First-principles data

A Ga atom (bonded to 4 O; 3.84 Å from the defect) at interstitial H (charge -1; as H on metal; nearest metals In at 1.9 Å, In at 2.1 Å, Ga at 3.1 Å, Ga at 3.1 Å and Zn at 3.4 Å) in amorphous InGaZnO4 of low density (5.24 g/cm³) was studied in HSE06 on r2SCAN geometries (remark: such values missed their lab check; a learned potential made the glass; usually not the lowest form at this charge), where its quadrupole coupling C_Q of ⁷¹Ga equals 15.9 MHz.